DFT results

GGA-PBEsol predicts that cubic Pd3Sn (Pm-3m) (on the lattice of CoPd3) has an average v_F of 2.854 10⁵ m/s, a G_Hill of 115.8 GPa, an isotropic Young's modulus in the Voigt–Reuss–Hill (VRH) scheme of 313.1 GPa, a C11 of 453.1 GPa, a C12 of 299.6 GPa and a C44 of 152.7 GPa.
r²SCAN predicts that B2 AlIr (Pm-3m) has an average v_F of 5.046 10⁵ m/s, a Drude plasma energy ħω_p averaged over directions of 4.329 eV and a ρ_0λ averaged over transport directions of 24.37 10⁻¹⁶ Ω m².